According to RPBE-D3//r²SCAN+rVV10, HexSH adsorbed on Si(100)-(2×1), with one Cl on each dimer atom (coverage 0.85 per nm², intact) (remark: not checked against measurements) has a binding energy to the surface (negative if bound) of -0.44 eV. At the rev-vdW-DF2//r²SCAN+rVV10 level, SiCl4 adsorbed on hydroxylated monoclinic HfO2(-111), with 2.3 terminal OH and 2.3 bridging OH per nm² (coverage 0.76 per nm², intact) (remark: not checked against measurements; at best metastable, as a reacted form is lower in r2SCAN+rVV10) shows a binding energy to the surface (negative if bound) of -1.05 eV. At the optB88-vdW//rev-vdW-DF2 level, CO_ad on the mixed Ni–Si termination of NiSi(111) already covered by Si adatoms at an areal density of 5.2 nm⁻² (1.16 nm² surface supercell) (remark: the same calculation in rev-vdW-DF2 missed its lab check on clean surfaces) shows a ΔE_ads (negative for stable adsorption) of -0.91 eV and a change in adsorbate binding energy from the clean surface (positive = weakened, negative = strengthened) of 0.07 eV. At the RPBE-D3//r²SCAN+rVV10 level, TiCl4 adsorbed on fluorinated monoclinic ZrO2(-111), with 18.0 F per nm² (coverage 0.75 per nm², intact) (remark: not checked against measurements; partly dissociated, with a bond stretched by over 18%; the surface is metastable, as it has a lower form; a bond of the surface opens) shows a binding energy to the surface (negative if bound) of -0.39 eV. According to rev-vdW-DF2//r²SCAN+rVV10, HfCp2Me2 adsorbed on hydroxylated anatase TiO2(001), with 4.7 terminal OH per nm² (adsorbed without dissociation, 0.78/nm²) (remark: not checked against measurements; the real surface's reconstruction is left out) has a binding energy to the surface (negative if bound) of -0.70 eV. According to RPBE-D3//r²SCAN+rVV10, GaCl adsorbed on hydroxylated α-cristobalite SiO₂(101) with 4.9 single Si–OH groups per nm² (adsorbed without dissociation, 0.61/nm²) (remark: the same calculation in r2SCAN+rVV10 missed its lab check) has a binding energy to the surface (negative if bound) of -0.58 eV. According to RPBE//rev-vdW-DF2, SiCl3OCH(CH3)2 adsorbed on Si/Ti-terminated C54-TiSi2(131) (axes a < b < c) (remark: the same calculation in rev-vdW-DF2 missed its lab check) has a ΔE_ads (negative for stable adsorption) of 0.32 eV and an E_f vs. CH₄(g), H₂O(g), SiH₄(g), HCl(g) and H₂(g) of 0.08 eV. According to rev-vdW-DF2, COS on the bare rhodium (111) surface (adsorbed without dissociation, 1.01/nm²) (remark: the same calculation in r2SCAN+rVV10 missed its lab check; at best metastable, as a reacted form is lower in r2SCAN+rVV10) has a binding energy to the surface (negative if bound) of -0.68 eV. According to rev-vdW-DF2, the CH₃CH₂NHCH₃ adsorbate on Ir(111) (remark: this method missed its lab check) has a ΔE_ads (negative for stable adsorption) of -1.57 eV and a reaction energy to form it from the gases CH₄, NH₃ and H₂ of 0.87 eV. According to r²SCAN+rVV10//rev-vdW-DF2, N₂H₄ on Br/Mo(110) at an Br precoverage of 6.2 atoms/nm² (1.12 nm² surface supercell) (remark: the same calculation in rev-vdW-DF2 missed its lab check on clean surfaces) has a ΔE_ads (negative for stable adsorption) of -1.63 eV and a change in adsorbate binding energy from the clean surface (positive = weakened, negative = strengthened) of 0.25 eV. According to RPBE-D3//r²SCAN+rVV10, SiCl₄ on AlN(0001) carrying F at a 3:4 ratio to the top Al atoms (adsorbed without dissociation, 1.00/nm²) (remark: not checked against measurements; the slab has an unscreened polarization field; at best metastable, as a reacted form is lower in r2SCAN+rVV10; a bond of the surface opens) has a binding energy to the surface (negative if bound) of -0.99 eV. At the vdW-DF2 level, Al(NMe2)3 adsorbed on bare NiAl(110) (adsorbed without dissociation, 1.08/nm²) (remark: the same calculation in r2SCAN+rVV10 missed its lab check; counts from the monomer, though the vapour can be largely dimers) shows a binding energy to the surface (negative if bound) of -1.63 eV. According to rev-vdW-DF2, the AlHCl₂ adsorbate on Co(0001) (remark: this method missed its lab check; a bond is so stretched that an adsorbate may be little more than its pieces; some starts fell apart, so it may be short-lived) has a ΔE_ads (negative for stable adsorption) of -1.81 eV and a formation energy, ΔE_form, using solid Al, HCl gas and H₂ gas as references of -3.48 eV. According to rev-vdW-DF2//r²SCAN+rVV10, RuO₄ on the bare Y₂O₃(111) surface, bixbyite structure (adsorbed without dissociation, 0.52/nm²) (remark: not checked against measurements; its spin isn't that in which it was relaxed; the gap nearly closes, so it's sensitive to the cell and method) has a binding energy to the surface (negative if bound) of -1.41 eV. At the rev-vdW-DF2 level, SiCl2 adsorbed on Co/Si-terminated CoSi2(110) (remark: this method missed its lab check) shows a ΔE_ads (negative for stable adsorption) of -2.17 eV and a reaction energy to form it from the gases HCl, SiH₄ and H₂ of -2.37 eV. At the ωB97M-V//r²SCAN+rVV10 level, trisilylamine adsorbed on bare α-Al2O3(0001) (coverage 0.73 per nm², intact) (remark: not checked against measurements; at best metastable, as a reacted form is lower in r2SCAN+rVV10) shows a binding energy to the surface (negative if bound) of -2.04 eV.